DFT (r2SCAN) predicts that Pd substituting for Ta (PdTa) in θ-NTa (space group P-6m2) (remark: not checked against measurements) has a P_min, lowest principal value of the elastic dipole tensor P_ij (P > 0 for expansion) of -4.2 eV, a median of the three elastic dipole tensor eigenvalues (positive when the crystal tends to expand) of 5.5 eV and a largest principal value of the elastic dipole tensor (positive for lattice expansion) of 5.5 eV.

RPBE//rev-vdW-DF2 gives SiH2Br* → SiH2* + Br* on the Si-terminated C54-TiSi2(111) surface a reaction barrier measured from the adsorbed reactant of 0.06 eV.